Q: What does LAK with a full core hole on r²SCAN geometries give for an O atom (neighbours Ga at 1.86 Å (which has 4 O), Ga at 1.90 Å (4 O), Ga at 1.90 Å (4 O)) in amorphous ternary oxide containing gallium and zinc in a mole ratio of 1 to 1 (quenched, defect-free, sample ID 3, 1 eV broadening applied, energy calibrant: measured ZnO peak) (remark: not checked against measurements; a learned potential made the glass)?
A: The peak cross-section of the O K-edge absorption (1st of 2 peaks) is 1.15 Mb and the peak cross-section of the O K-edge absorption (2nd of 2 peaks) is 1.22 Mb.